First-principles data

tetragonal CrPd12Au3 [P4/mmm] by DFT (r2SCAN) → Cr 3d partial density of states at the Fermi level per eV per Cr atom 1.72, Pd 4d partial density of states at the Fermi level per eV per Pd atom 1.43, Au 5d partial density of states at the Fermi level per eV per Au atom 0.27
Nb3Mn8Al [Cm] by DFT (r2SCAN) → Nb 4d partial density of states at the Fermi level per eV per Nb atom 0.88, Mn 3d partial density of states at the Fermi level per eV per Mn atom 0.57, Al 3p partial density of states at the Fermi level per eV per Al atom 0.17
YbPSe4 [P-1] by r2SCAN+rVV10 → Yb 5d partial density of states at the Fermi level per eV per Yb atom 0.057, Yb 4f partial density of states at the Fermi level per eV per Yb atom 1.96, P 3p partial density of states at the Fermi level per eV per P atom 0.009, Se 4p partial density of states at the Fermi level per eV per Se atom 0.22
tetragonal VNi4Ga3 [P4/mmm] by DFT (r2SCAN) → V 3d partial density of states at the Fermi level per eV per V atom 1.07, Ni 3d partial density of states at the Fermi level per eV per Ni atom 0.54, Ga 4s partial density of states at the Fermi level per eV per Ga atom 0.037, Ga 4p partial density of states at the Fermi level per eV per Ga atom 0.21
trigonal LaMg2P2 [P-3m1] by DFT (r2SCAN) → La 5d partial density of states at the Fermi level per eV per La atom 1.06, La 4f partial density of states at the Fermi level per eV per La atom 0.14, P 3p partial density of states at the Fermi level per eV per P atom 0.093
ScRhAgIn [F-43m] by DFT (r2SCAN) → Sc 3d partial density of states at the Fermi level per eV per Sc atom 0.70, Rh 4d partial density of states at the Fermi level per eV per Rh atom 0.61, Ag 4d partial density of states at the Fermi level per eV per Ag atom 0.081, In 5s partial density of states at the Fermi level per eV per In atom 0.054, In 5p partial density of states at the Fermi level per eV per In atom 0.54
monoclinic Rb2PaUTe4 [P2/m] by r2SCAN+rVV10 → Pa 6d partial density of states at the Fermi level per eV per Pa atom 0.36, Pa 5f partial density of states at the Fermi level per eV per Pa atom 1.06, U 6d partial density of states at the Fermi level per eV per U atom 0.42, U 5f partial density of states at the Fermi level per eV per U atom 0.16, Te 5s partial density of states at the Fermi level per eV per Te atom 0.003, Te 5p partial density of states at the Fermi level per eV per Te atom 0.037
inverse Heusler Fe2RhGe by DFT (r2SCAN) → Fe 3d partial density of states at the Fermi level per eV per Fe atom 0.60, Rh 4d partial density of states at the Fermi level per eV per Rh atom 0.56, Ge 4s partial density of states at the Fermi level per eV per Ge atom 0.030, Ge 4p partial density of states at the Fermi level per eV per Ge atom 0.23